With RPBE on rescaled rev-vdW-DF2 geometries, we obtain for one S atom in Nb(110) (substitutional site, top surface layer) (S relaxes off the site) (remark: the same calculation in rev-vdW-DF2 missed its lab check on pure metals) a substitution energy (S taken from gaseous H2S minus H2, Nb returned to solid Nb) of -1.58 eV and a segregation energy (from the like site 4.6 Å deep, negative if this site is favored) of -1.66 eV.
With PBE0-D3(BJ)/SMD//B3LYP-D4, we obtain for the NH₂O⁻-induced splitting of the Si–N bond of the water-solvated silicon nitride cluster Si(OH)₃-NHSiH₃ (3 further explicit waters, etchant at 1 mol/L, associative path) (remark: this method missed its lab check; in ωB97M-V/SMD it lies below a neighboring minimum, so is no barrier from that side) a Gibbs energy of the third transition state relative to the separated reactants (Si-N breaks and H transfer, 25 °C) of 31.9 kJ/mol.
With HSE06, we obtain for a nitrogen self-interstitial (Nᵢ) in boron nitride (space group #216) (charge +1, spin 1, about D2d symmetry, nucleus: B with 4 N at 1.55 to 1.59 Å, 2.87 Å from the atom with the most spin, mean of 8 alike) (remark: in a test radical the isotropic part was over 25% off the all-electron value) an isotropic ¹¹B hyperfine coupling a of 0.07 MHz and an axial ¹¹B hyperfine coupling b (A∥ = a + 2b) of 0.75 MHz.
Calculations on W-doped β-Ga₂O₃ (C2/m, 1.67% of Ga sites substituted, 6.3×10²⁰ cm⁻³) (periodic array of neutral dopants, site beside 6 O, at the undoped r2SCAN lattice, site symmetry m, no spin-orbit coupling) with r2SCAN (remark: not checked against measurements; dopant states pin the Fermi level, so the carrier count is an estimate) yield a Fermi level above the conduction band edge (undoped host with as many electrons in rigid bands) of 0.366 eV and a density of states at the Fermi level (undoped host with as many electrons in rigid bands) of 6.9e+20 per eV per cm³.
With HSE06, we obtain for a gold atom occupying a silicon lattice site (Au_Si) in alpha-quartz silica (net spin 2 μB at charge +1 and 1 μB at charge 0) (remark: such barriers missed their lab check, and real ones can be far lower) a classical capture barrier from the configuration-coordinate curves (hole capture at charge 0) of 0.00 eV and a Marcus capture barrier (hole capture at charge 0) of 0.00 eV.
Calculations on wurtzite ZnO containing 25 at.% cadmium relative to total cations ((0001) film at +3% biaxial strain, one quasi-random Zn36Cd12O48 cell, single domain) with LDA (remark: not checked against measurements; the gap is narrow, which makes responses unsure) yield a piezoelectric constant e33 of 1.97 C/m², a piezoelectric constant e31 of -0.47 C/m², a piezoelectric constant e15 of -0.43 C/m² and a piezoelectric constant e31,f of a clamped film of -1.97 C/m².
Calculations on an oxygen atom occupying an arsenic lattice site (O_As) in aluminum arsenide (charge +1, O relaxed off the site, no free-carrier scattering, 1e20 defects/cm³) with r2SCAN + T-matrix and Boltzmann transport (remark: this method missed its lab check on dopants that give free carriers) yield a mean phonon-defect scattering rate from the mass change alone (0.5 THz) of 0.0094 ns⁻¹, a mean phonon-defect scattering rate from the mass change alone (1 THz) of 0.15 ns⁻¹, a mean phonon-defect scattering rate from the mass change alone (1.5 THz) of 0.80 ns⁻¹, a mean phonon-defect scattering rate from the mass change alone (2 THz) of 2.7 ns⁻¹, a mean phonon-defect scattering rate from the mass change alone (3 THz) of 19 ns⁻¹ and a mean phonon-defect scattering rate from the mass change alone (4 THz) of 59 ns⁻¹.
Calculations on Mo on Cu's site in CuAl2 (space group I4/mcm) with r2SCAN yield a relaxation volume (192-site supercell) of 10.1 Å³, a distance from the defect atom to the nearest Cu atom of 2.49 Å and a Bader charge of the Mo defect atom of -2.96 e.
Calculations on Ti at the (10-11)[1-210] symmetric tilt grain boundary in hcp Ru (one solute atom per 0.66 nm²) with r2SCAN (remark: not checked against measurements) yield a free-surface segregation energy from a substitutional site in bulk Ru (negative if bound) (solute at its most stable site on either fracture surface) of -0.42 eV.
With r2SCAN, we obtain for vacancy-mediated migration of cobalt in molybdenum mononitride (space group #62) (on Mo's site, paired with a vacancy of Mo, axes b < c < a) (remark: not checked against measurements; the perfect host can distort, which makes this less sure) a solute-vacancy binding energy (positive if they attract) of 0.03 eV.
Calculations on the etch step H(g) → H (on the site's own Si), with the surface's Si-Si (the named bond) parted, which frees SiH2(OH)2 (the first reaction of H• near the Si-Si back bond of (*Si)SiH(OH)2) on H-terminated Si(111) with one H per top-layer Si atom (1.15 nm² cell) with RPBE//r2SCAN+rVV10 (remark: not checked against measurements) yield an adsorption energy before reaction (negative if bound) of 0.09 eV.
Calculations on the reaction Al(CH3CH(CH2)CH3)3* → Al(CH3CH(CH2)CH3)2* + CH3CH(CH2)CH3* on Al/Ni-terminated NiAl(110) precovered with 12.2 Al per nm² (1.64 nm² cell) with harmonic transition-state theory on r2SCAN+rVV10//rev-vdW-DF2 (remark: the same calculation in rev-vdW-DF2 missed its lab check on clean surfaces' barriers; may be too fast, as any rise to the separated fragments isn't counted) yield a log10 of the forward rate constant in s⁻¹ (200 °C) of 12.5, a log10 of the forward rate constant in s⁻¹ (300 °C) of 12.5, a log10 of the forward rate constant in s⁻¹ (400 °C) of 12.6 and a log10 of the reaction probability per collision from the gas (300 °C) of 0.0.
Calculations on C₂H₆* dissociation to 2 CH₃* on Ir(111) with r2SCAN+rVV10//rev-vdW-DF2 (remark: the same calculation in rev-vdW-DF2 missed its lab check; only an estimate, as no saddle converged) yield an activation barrier from the adsorbed reactant of 1.64 eV and an energy of the transition state relative to the gas-phase reactant of 1.28 eV.
Calculations on loss of one I atom from adsorbed Al(C₂H₅)I to the surface, forming Al(C₂H₅)* and I*, on Al-terminated Al₃Ta(110) with r2SCAN+rVV10//rev-vdW-DF2 (remark: this method puts whole depositions too far uphill) yield a reaction energy (each species adsorbed separately) of 0.38 eV.
With HSE06, we obtain for a substitutional rhodium impurity (Rh_C) in carbon (space group #227) (in its lowest form at each charge) (remark: the spin is unsure) a transition level above valence band (0/-1) of 4.22 eV, a pressure coefficient of the transition level's height above the valence band (0/-1) of 4 meV/GPa and a pressure coefficient of the transition level's depth below the conduction band (0/-1) of 1 meV/GPa.
Calculations on Ti(NH₂)F₃(ad) → Ti(HF)(NH)F₂(ad) on TiN(100) (N/Ti-terminated) with rev-vdW-DF2 yield a N-H distance in the transition state (breaking bond) of 2.70 Å, a F-H distance in the transition state (forming bond) of 0.94 Å, a magnitude of the transition state's imaginary frequency (rigid slab) of 223 cm-1, a net Bader charge on the adsorbate in the transition state of -0.52 e and a zero-point correction to the forward barrier of -0.12 eV.